Simulation summary

Formula, Symmetry, System, Functional, Remark, Lowest q = 0 optical phonon frequency ν_opt (minus sign if imaginary) [cm-1]
ordered MgS0.2Se0.2Te0.6, #160, -, PET-MAD-S 1.6 (machine-learned potential), -, 29.44
SiSn, P63mc, "+3% biaxial strain in the (0001) plane, other dimensions held", r2SCAN, -, 54.34
Cu5Ge, #155, -, r2SCAN, -, 106.0
Ir2NiSn, #123, -, MACE-MPA-0 (machine-learned potential), -, 76.43
MnCo2Pt5Ni2, #10, -, SevenNet-0 (machine-learned potential), -, 36.12
K3SbO4, #218, -, MACE-MPA-0 (machine-learned potential), -, -39.14
Pd3Al, I4/mmm, -, EAM (force field), doubtful: it relaxed to a cell whose proportions differ from the given one's by over 8%, 128.8
Cs3ErV2O8, P-3m1, -, PET-OMat-S (machine-learned potential), -, 10.81